Calculated properties

Crystal; Space group; Method; Result
ordered Hg0.5Zn0.5Te; Pmn2_1; DFT-HSE06; computed VBM–CBM gap 0.9 eV
BaLaAs2Se6; P21/c; r2SCAN+rVV10; "energy above the ground-state hull 0.0 meV atom⁻¹; crystal binding energy relative to isolated atoms 4.08 eV atom⁻¹; D_calc 5.47 g cm⁻³"
Ga2Te3; Cc; r2SCAN+rVV10; "mean net atomic charge of Ga from Bader analysis 0.67 e; mean net atomic charge of Te from Bader analysis -0.45 e"
Zn5PdCa2; Cmcm; DFT-r2SCAN; ΔH_f -0.4 eV atom⁻¹
C6H4BrNO; P2_1/c; r2SCAN+rVV10 shifted to the HSE06 gap; "refractive index extrapolated to infinite wavelength 1.82; high-frequency dielectric constant 3.30; 589 nm refractive index 1.87; Δn(λ → ∞) 0.485; birefringence Δn at 589 nm 0.539; V_d 21"
Al2Zn4Ti3; C2/m; DFT-r2SCAN; "CIELAB lightness 72; CIELAB a* 3; b* value 5; CIE 1976 a,b chroma 6"
LiH2I; Cmcm; r2SCAN+rVV10; average volume per atom 20 A^3/atom
Re2CaBa2N6; C2/m; DFT-r2SCAN; "energy above the ground-state hull 0.0 meV atom⁻¹; crystal binding energy relative to isolated atoms 5.41 eV atom⁻¹; D_calc 6.28 g cm⁻³; SOC-corrected formation energy -0.860 eV atom⁻¹"
InPtPdY; P-6m2; DFT-r2SCAN; "In quadrupolar coupling constant C_Q (absolute value) 323 MHz; highest ν_NQR(In) 53.9 MHz"
TiSeS; P2_1/m; r2SCAN+rVV10; ΔH_f -1.4 eV atom⁻¹
Cd3Sr5; I4/mcm; DFT-r2SCAN; maximum ρλ over the transport axes 61.9 ×10⁻¹⁶ Ω m²
Er2Mn12P7; P-6; DFT-r2SCAN; "Er 5d partial density of states at the Fermi level per eV per Er atom 0.46; Mn 3d partial density of states at the Fermi level per eV per Mn atom 0.71; P 3p partial density of states at the Fermi level per eV per P atom 0.11"